Computed values

AlRu2Ta3 in P4/mmm was studied in DFT-PBEsol, where its density of states within about 0.2 eV of the Fermi level equals 0.686 states/eV per atom, its shear modulus (Hill average) equals 85.65 GPa, its Young's modulus (Hill average) equals 225.0 GPa, its elastic constant C11 equals 401.2 GPa, its elastic constant C12 equals 100.4 GPa and its elastic constant C13 equals 140.7 GPa.

Within PBE+D3, In in Cmce is found to have a density of states within about 0.2 eV of the Fermi level of 0.264 states/eV per atom and a mean Fermi velocity of 6.703 10⁵ m/s.

γ-AlTi in P4/mmm (+1% uniaxial strain along [110]) was studied in DFT-r2SCAN, where its density of states within about 0.2 eV of the Fermi level equals 0.786 states/eV per atom, its mean Fermi velocity equals 4.129 10⁵ m/s, its Drude plasma energy (mean over directions) equals 5.006 eV, its resistivity times mean free path, ρλ (mean over directions) equals 9.069 10⁻¹⁶ Ω m², its energy relative to the unstrained cell equals 0.773 meV/atom and its uniaxial stress, positive in tension equals 1.394 GPa.

NbPt in P63/mmc (on the lattice of NbCu) was studied in DFT-PBEsol, where its density of states within about 0.2 eV of the Fermi level equals 0.980 states/eV per atom, its mean Fermi velocity equals 3.608 10⁵ m/s, its Drude plasma energy (mean over directions) equals 5.235 eV, its Drude plasma energy (in the basal plane) equals 5.062 eV, its Drude plasma energy (along c) equals 5.565 eV and its resistivity times mean free path, ρλ (mean over directions) equals 8.094 10⁻¹⁶ Ω m².

Within DFT-r2SCAN, AlB2-type B2Zr (-2.4% biaxial strain in the (11-20) plane) is found to have a density of states within about 0.2 eV of the Fermi level of 0.096 states/eV per atom, a Drude plasma energy (mean over directions) of 4.621 eV, a resistivity times mean free path, ρλ (mean over directions) of 22.61 10⁻¹⁶ Ω m², an energy relative to the unstrained cell of 23.55 meV/atom and a mean in-plane stress, positive in tension of -16.08 GPa.

Cu in Fm-3m was studied in DFT-r2SCAN, where its density of states within about 0.2 eV of the Fermi level equals 0.285 states/eV per atom, its mean Fermi velocity equals 11.41 10⁵ m/s, its Drude plasma energy (mean over directions) equals 9.258 eV and its resistivity times mean free path, ρλ (mean over directions) equals 6.577 10⁻¹⁶ Ω m². Experimentally, it has a plasma energy of 8.4 eV (300 K, infrared Drude fit).

Within DFT-r2SCAN, hexagonal close-packed La (at 8 GPa) (remark: doubtful) is found to have a density of states within about 0.2 eV of the Fermi level of 1.387 states/eV per atom.

N2TaV in Imm2 was studied in DFT (LDA) (remark: doubtful), where its density of states within about 0.2 eV of the Fermi level equals 0.105 states/eV per atom.